Calculated properties

compound  case  theory  remark  result
2H-WS2 (P63/mmc) with P on 1% of the S sites (3.7×10²⁰ cm⁻³)  bulk layered crystal, periodic array of neutral dopants, at the undoped r2SCAN+rVV10 lattice, no spin-orbit coupling  LAK on r2SCAN+rVV10 geometries  not checked against measurements  Fermi velocity relative to that of the undoped band, corrected for supercell zone folding 0.97; spectral weight retained by the unfolded band at E_F 85 %; P contribution to the band at the Fermi level 3.5 %; band weight on replaced host atom (undoped, at FS) 0.3 %
GaN (P63mc) with Se on 1.39% of the N sites (6.1×10²⁰ cm⁻³)  periodic array of neutral dopants, at the undoped r2SCAN lattice, no spin-orbit coupling  r²SCAN  not checked against measurements  Fermi velocity relative to that of the undoped band, corrected for supercell zone folding 0.99; spectral weight retained by the unfolded band at E_F 97 %; Se contribution to the band at the Fermi level 0.5 %; band weight on replaced host atom (undoped, at FS) 0.9 %
heavily silicon-doped InP (F-43m, 1.2×10²¹ dopant atoms/cm³ on 6.25% of the phosphorus sites)  periodic impurity array (q = 0), undoped r2SCAN+rVV10 latt. params., w/o SOC  TASK on r2SCAN geometries  not checked against measurements; the mass is rough, as the band is strongly mixed  Fermi velocity relative to that of the undoped band, corrected for supercell zone folding 1.03
As-substituted 4H-SiC (P63mc, dopant concentration 7.6×10²⁰ cm⁻³, 1.56% of C positions)  periodically repeated neutral dopants, h site coordinated by 4 Si, r2SCAN lattice constants of the pristine host, site symmetry 3m, no SOC  HSE06 on r2SCAN geometries  not checked against measurements; another form is close in energy, and other methods may prefer it  Fermi velocity relative to that of the undoped band, corrected for supercell zone folding 1.01; spectral weight retained by the unfolded band at E_F 97 %; As contribution to the band at the Fermi level 1.8 %; band weight on replaced host atom (undoped, at FS) 0.3 %
crystalline InGaZnO4 (R3m) containing 7.7×10²⁰ cm⁻³ of substitutional Nb on 6.25% of the Zn positions  crystal with separate Ga and Zn layers, neutral dopants in a periodic supercell, undoped r2SCAN lattice parameters, without SOC  TASK on r2SCAN geometries  not checked against measurements; dopant states pin the Fermi level, so the carrier count is an estimate  ratio of doped to pristine conduction band velocity where E_F would lie with one electron per dopant, corrected for the array's zone folding 0.94; unfolded CB spectral weight at E_F assuming 1 e⁻ per dopant 87 %; site-projected CB weight on Nb (at the filling level for 1 electron/dopant) 5.9 %; projected weight of the undoped conduction band on the atom to be replaced, at the level one electron per dopant would reach 0.5 %
InAs:Si (F-43m, N_Si = 2.8×10²⁰ cm⁻³, 1.56% of As sites)  periodic impurity array (q = 0), undoped r2SCAN+rVV10 latt. params., w/o SOC  LAK on r2SCAN geometries  not checked against measurements  Fermi velocity relative to that of the undoped band, corrected for supercell zone folding 0.96; spectral weight retained by the unfolded band at E_F 89 %; Si contribution to the band at the Fermi level 3.8 %; band weight on replaced host atom (undoped, at FS) 1.1 %
InP:S (F-43m, N_S = 3.1×10²⁰ cm⁻³, 1.56% of P sites)  periodic impurity array (q = 0), undoped r2SCAN+rVV10 latt. params., w/o SOC  r²SCAN  not checked against measurements  Fermi velocity relative to that of the undoped band, corrected for supercell zone folding 0.98; spectral weight retained by the unfolded band at E_F 97 %; S contribution to the band at the Fermi level 2.8 %; band weight on replaced host atom (undoped, at FS) 0.6 %
crystalline InGaZnO4 (R3m) containing 4.9×10²⁰ cm⁻³ of substitutional Zr on 4% of the Ga positions  crystal with separate Ga and Zn layers, neutral dopants in a periodic supercell, undoped r2SCAN lattice parameters, without SOC  r²SCAN  not checked against measurements  Fermi velocity relative to that of the undoped band, corrected for supercell zone folding 0.98; spectral weight retained by the unfolded band at E_F 99 %; Zr contribution to the band at the Fermi level 0.3 %; band weight on replaced host atom (undoped, at FS) 0.6 %